| compound | symmetry | case | theory | remark | result |
|---|---|---|---|---|---|
| gaseous HfF3(OH) | - | name: trifluoro(hydroxo)hafnium | binary-encounter-Bethe (BEB) theory on G0W0 levels//ωB97X-D3(BJ) | not checked against measurements | peak total electron-impact ionization cross section 9.17 Å²; electron energy at the peak of the ionization cross section 108 eV |
| SiH₃N(CH₃)₂* → N(CH₃)₂* + SiH₃* on the (111) face of NiSi, Ni/Si-terminated, with 1.9 acac nm⁻² preadsorbed | - | 1.54 nm² cell, acac: acetylacetonate | optB88-vdW//rev-vdW-DF2 | the same calculation in rev-vdW-DF2 missed its lab check on clean surfaces' barriers; an adsorbed state may be short-lived; no saddle, and the path may rise further | energy of the proposed path's top above the adsorbed reactant 0.48 eV |
| pristine GaAs(110) | - | etch step *GaF + F2(g) → *GaF-F + F (on 1 As), where F is shared with Ga (F2 splitting its F-F bond; once the site has reacted with 1 F2), lateral cell size: 1.35 nm² | HSE06-D3(BJ)//r2SCAN+rVV10 | its k-points omit Γ, so the gap may be too wide; the molecule first splits at other atoms; the saddle covers only a later part of the step | calculated gap of the thin slab with its surface states (at the transition state) 2.02 eV |
| bare Ir(111) | - | ordered monolayer of the phosphonic acid C11H25O3P (R-PO(OH)2 → RPO3H* + ½ H2, R = undecyl), 3.93 molecules per nm², 1 per cell | r2SCAN+rVV10 on rev-vdW-DF2 geometries | not checked against measurements | work function of the uncoated surface 5.63 eV |
| diffusion of the interstitial O along the (103)[010] symmetric tilt grain boundary in C11b WSi2 | - | - | PBEsol | not checked against measurements | migration barrier (along [010]) 0.59 eV; migration barrier (along [-301]) 1.87 eV; migration barrier in the easiest direction minus the bulk's -0.38 eV; migration barrier in the easiest direction minus the bulk's, plus the segregation energy -1.67 eV |
| amorphous InGaZnO_x (In/Ga/Zn molar ratio 3/2/1) | - | Ga atom (neighbours O at 1.87, 1.93, 1.94 and 1.95 Å; H at 1.78 Å; nearest metal Ga at 3.02 Å; 1.78 Å from the defect) at an O vacancy holding two H (charge 0; as two H on metals; the missing O was bonded to 2 In, 1 Ga and 1 Zn; nearest metals Zn at 1.7 Å, Ga at 2.0 Å, In at 2.8 Å, In at 2.8 Å and In at 3.2 Å) | r2SCAN | not checked against measurements; a learned potential made the glass; includes a lasting rearrangement of the glass; with the core hole its sign may differ | initial-state Ga 1s binding-energy shift (relative to its element's mean in the defect-free film) 0.03 eV; initial-state Ga 1s binding-energy shift (relative to the same atom without the defect) 0.04 eV |
| hydroxylated (010) surface of β-Ga₂O₃ with OH densities of 5.8 nm⁻² (terminal) and 5.8 nm⁻² (bridging) | - | C atom (in CH2Ga; bonded to 2 H and Ga, and to Ga of the surface) of the adsorbed product of the step O-GaMe2* → O-Ga(CH2)* + CH4 (earlier: GaMe3 binds at O-H and loses Me as CH4), surface coverage 0.73 nm⁻² | r2SCAN ΔSCF on r2SCAN+rVV10 geometries | not checked against measurements; the product may have lower forms | core-level C 1s binding-energy shift (relative to C bonded to 3 H and Ga in gaseous GaMe3) -1.37 eV; initial-state part of the C 1s shift (relative to C bonded to 3 H and Ga in gaseous GaMe3) 0.44 eV; final-state (screening) part of the C 1s shift (relative to C bonded to 3 H and Ga in gaseous GaMe3) -1.81 eV |
| single Sn adatom at a type-A step edge (square microfacet) of Ag(111) | - | - | PBEsol | the same calculation in r2SCAN+rVV10 missed its lab check on barriers | hopping barrier on the upper terrace 0.063 eV; hopping barrier along the step's foot 0.328 eV; barrier for descending the step by a hop, from its upper edge 0.524 eV; Ehrlich-Schwoebel barrier by a hop (descent saddle less terrace saddle) 0.446 eV; barrier for descending the step by exchange, from its upper edge 0.058 eV; Ehrlich-Schwoebel barrier by exchange (descent saddle less terrace saddle) -0.019 eV |
| Al(CH₃) adsorbed on the Al/Rh-terminated (110) surface of RhAl precovered with Al at 15.8 nm⁻² | - | periodic surface cell of 1.01 square nanometres | rev-vdW-DF2 | the surface itself rearranges | net Bader charge on the adsorbate 0.41 e; work function change on adsorption -0.11 eV; highest harmonic wavenumber of the adsorbate 3019 cm-1 |
| a single Cu adatom on Al(111) with Ta in a quarter of its top layer | - | - | r2SCAN+rVV10 | this method missed its lab check on metal adatoms; the adatom is metastable, as it's lower once it enters or rearranges the surface; the added element's arrangement is assumed | adsorption energy from the free atom (negative if bound) -3.084 eV |
| InAl7N8 | Cm | interstitial O, an ordered alloy, with the pure elements as reservoirs | HSE06 | a lower state may be missing; not checked against measurements | formation energy with Fermi level in mid gap 0.55 eV; formation energy with Fermi level at valence band top (charge 0) 0.55 eV |
| solid Cr(C5H5)(allyl)(CO)2 | - | ordered model of a disordered molecular solid, P21/c symmetry, primitive-cell Z = 8 | rev-vdW-DF2 | - | density 1.601 g/cm³; lattice constant along the unique axis 12.889 Å; lowest optical phonon wavenumber at Γ 14 cm-1 |
| monoclinic HfO₂ | P2₁/c | O-site C paired with Hf-site In, most stable configuration of each charge state | HSE06 | the pair may not be bound; the supercell may bias an open shell's anisotropy; its two charges lie on unlike sites or axes; not checked against measurements | transition level above the valence band top at a hydrostatic volume change of -1.5% (0/-3) 3.337 eV; transition level above the valence band top at a hydrostatic volume change of +1.5% (0/-3) 3.238 eV; transition level above the valence band top at -2% biaxial strain in the (001) plane (0/-3) 3.425 eV; transition level above the valence band top at +2% biaxial strain in the (001) plane (0/-3) 3.181 eV; transition level above the valence band top at -1% strain under uniaxial stress along [100] (0/-3) 3.328 eV; transition level above the valence band top at +1% strain under uniaxial stress along [100] (0/-3) 3.238 eV |
| HfO₂ (polar orthorhombic Pca2₁) doped with Lu on 6.25% of the cation sublattice and charge-balanced by vacancies on 1.56% of O sites | - | film orientation (111), 0% biaxial strain, Hf₃₀Lu₂O₆₃ simulation cell, one quasi-random structure | r2SCAN+rVV10 | - | mean Bader charge of Lu 2.21 e; mean Bader charge of Hf 2.73 e; mean Bader charge of O -1.37 e |
| low-cristobalite SiO₂(101) (single-silanol coverage: 4.9 nm⁻²) | - | band of the Si-O stretch of OH bonded to Si (mixed with the motion of the slab's own bonds; bend of OH bonded to Si; the higher in wavenumber of 2 such; 8 modes per cell) at the reacting site before the step O-MoOCl3* + H → O-MoOCl2* + HCl (earlier: MoOCl4 binds at O-H and loses Cl as HCl), slab model with a cell area of 1.6 nm² | PBEsol | such values missed their lab check in r2SCAN+rVV10 | harmonic wavenumber (intensity-weighted mean) 938 cm-1 |
| gas-phase CpH elimination CpRh(CO)2 + HBr → RhBr(CO)₂ + HCp | - | - | ωB97X-D3(BJ) | - | activation entropy at 298 K and 1 bar (from separated reactants, singlet path) -148.4 J/(mol K); zero-point contribution to the activation enthalpy (from separated reactants, singlet path) -2.1 kJ/mol |
| fourth transition state in the aqueous cleavage of the Si-Si bond of SiF3-SiH2F (a cluster model of silicon) by F⁻ | - | 3 further explicit waters, etchant at 1 mol/L, associative path; at this point: 2 H transfers | B3LYP-D4/C-PCM | - | Si-Si distance (bond to the leaving group) 5.370 Å; magnitude of the imaginary frequency 744 cm-1 |
| *CH₃CH(CH₃)O → *CH₃C(CH₃)O + *H on the Si/Ti-terminated Ti₅Si₃(0001) facet | - | - | rev-vdW-DF2 | this method missed its lab check; the program warned about an electronic state; the barrier may be too low, as DFT didn't follow the whole path | activation barrier from the adsorbed reactant 1.05 eV |
| hexagonal NbSi₂ | P6₂22 | Hf diffusing by the vacancy mechanism, substitutional on the Nb site, paired with a Nb vacancy, chemical potentials limited by the elemental phases or spontaneous vacancy formation, competing compounds neglected | optB86b-vdW on r2SCAN geometries | the same calculation in r2SCAN missed its lab check; an upper bound; diffusion in real samples may be far faster | activation energy of diffusion with equilibrium vacancies (Nb-rich) 8.28 eV; activation energy of diffusion with equilibrium vacancies (Si-rich) 6.68 eV |
| surface reaction RuH(ads) + H(ads) → Ru(ads) + H₂(ads) on RuAl(110), Al/Ru-terminated | - | - | optB88-vdW//rev-vdW-DF2 | the same calculation in rev-vdW-DF2 missed its lab check; the path's real top is probably higher; only an estimate, as no saddle converged | activation barrier from the separately adsorbed reactants 0.89 eV |
| alpha-Al₂O₃ | R-3c | Al-site La paired with Al-site La, charge -1, spin 1/2, about C1 symmetry, nucleus: La with 9 O at 2.17 to 3.02 Å, part of the defect, 3.29 Å from the atom with the most spin | HSE06 | hardly checked against measurements for such a metal; the orbital term is left out, and may be large; the isotropic part lacks core polarization | isotropic ¹³⁹La hyperfine coupling a 225 MHz; axial ¹³⁹La hyperfine coupling b (A∥ = a + 2b) 33.2 MHz |
| HfI₄···CH₃C(O)OH reactant complex on the gas-phase protonolysis pathway to Hf(CH₃C(O)O)I3 + HI | - | singlet spin state | ωB97X-D3(BJ) | - | entropy at 298 K and 1 bar relative to the separated reactants -152.0 J/(mol K); total Hirshfeld charge on the first reactant's atoms -0.22 e |
| gas-phase reaction Sn(CH₃)Cl₃ + HCl → SnCl₄ + CH₄ | - | - | PBE0-D3(BJ)//ωB97X-D3(BJ) | - | reaction enthalpy at 298 K -67.9 kJ/mol |
| gas-phase reaction RuH2(PF3)4 → RuH2(PF3)3 + PF3 | - | - | ωB97M-V//PBE0-D3(BJ) | this method missed its lab check | Gibbs energy of reaction at 700 K and 1 bar 51 kJ/mol |